Formula; Symmetry; Theory; Result
Mg3Pd2Zn2Ga4; P-3m1, trigonal; DFT-r2SCAN; electronic DOS at the Fermi energy 0.30 per eV per atom
CsRb2CrF6; P-1; r2SCAN+U; "principal EFG component Vzz at the Cs site -7.06 ×10²¹ V/m²; electric field gradient asymmetry η at the cesium nucleus 0.94; absolute value of the nuclear quadrupole coupling constant of cesium 0.585 MHz; highest Cs NQR frequency 0.114 MHz; principal EFG component Vzz at the Rb site -2.60 ×10²¹ V/m²; electric field gradient asymmetry η at the rubidium nucleus 0.93"
C14H12CdN4O2S2; P-1, triclinic; r2SCAN+rVV10; "distance between the nearest oxygen and hydrogen atoms 0.99 Å; distance between the nearest carbon and hydrogen atoms 1.08 Å; distance between the nearest carbon and nitrogen atoms 1.17 Å; distance between the nearest carbon and oxygen atoms 1.37 Å; distance between the nearest carbon and sulfur atoms 1.63 Å; distance between the nearest cadmium and nitrogen atoms 2.25 Å"
ZnV4(PO4)6; P-1, triclinic; r2SCAN+U; magnetic moment per atom 0.00 Bohr magnetons per atom
Ba2GaRuO6; Fm-3m, cubic; DFT-r2SCAN; asymptotic Curie temperature -228 K
Tb3ReO7; Amm2, orthorhombic; DFT-r2SCAN; valence-band separation Ev1 − Ev2 within the VBM spin channel 0.21 eV
C28H34N4; P-1, triclinic; r2SCAN+rVV10; "effective mass of holes at an angle of 24° to [101] 20 m₀; effective mass of holes at an angle of 12° to [10−1] 28 m₀"
Co2Ni2Ir5; C2/m, monoclinic; DFT-r2SCAN; "average Co Bader charge 0.43 e; average Ni Bader charge 0.20 e; average Ir Bader charge -0.25 e"
CsVSeS2; P-1, triclinic; r2SCAN+rVV10; valence-band separation Ev1 − Ev2 within the VBM spin channel 0.26 eV
Tl2Mg(CO3)2; R-3; r2SCAN+rVV10; "2p-projected electron count per O site in the occupied bands 4.8; occupied O 2p band center relative to the valence band maximum -3.82 eV"
CaAuZn11; C2/m, monoclinic; DFT-r2SCAN; "reflectivity at 450 nm 71 %; reflectivity at 550 nm 71 %; reflectivity at 633 nm 72 %; reflectivity at 650 nm 72 %"
TlGaSiF6; P3m1, trigonal; DFT-HSE06; "calculated minimum direct band gap 5.78 eV; calculated energy gap including spin-orbit interaction 5.38 eV; calculated lowest direct bandgap including spin-orbit interaction 5.42 eV"